Computed values

crystal & space group & theory & remark & magnetic moment [Bohr magnetons per atom] \\
\hline
GdAs & Fm$\bar{3}$m & r²SCAN+rVV10 & the magnetic order is undecided & 0.00 \\
CoF$_2$ & Fm$\bar{3}$m & r²SCAN+rVV10 & - & 0.00 \\
Cu$_2$MnSe$_4$ & I$\bar{4}$2d & r²SCAN & - & 0.00 \\
AgAuF$_4$ & I4/mcm & PBE & - & 0.00 \\